formula & space group & case & method & remark & equilibrium activation energy for diffusion by the W vacancy mechanism, relative to its most stable site (W-rich limit) [eV] & equilibrium Ea for W-vacancy-assisted diffusion from the ground-state site, C-rich [eV] \\
\hline
tungsten hemicarbide & P-31m, trigonal & Ge solute, rich limits from the elemental reference phases or the onset of spontaneous vacancy formation, neglecting secondary compound phases & r2SCAN & this method missed its lab check & 3.20 & 3.16 \\
tungsten monocarbide & P-6m2, hexagonal & Ta solute, rich limits from the elemental reference phases or the onset of spontaneous vacancy formation, neglecting secondary compound phases & optB86b-vdW on r2SCAN geometries & the same calculation in r2SCAN missed its lab check & 10.25 & 9.76 \\